Tl2PdCl4 (thallium palladium chloride) [P4/mmm, tetragonal], point defect V_Cl^{×}
functional: r2SCAN+rVV10
change of the net moment by a vacancy: 1 μB

K2NiF4-type dibarium stannate, point defect V_O^{×}
functional: DFT (r2SCAN)
change of the net moment by a vacancy: 0.00 μB

Sr2FeO4 [I4/mmm], neutral O vacancy
functional: DFT (r2SCAN)
change of the net moment by a vacancy: 1.52 μB

Pt2CuZn [I4/mmm], neutral Zn vacancy
functional: DFT (r2SCAN)
change of the net moment by a vacancy: 0.00 μB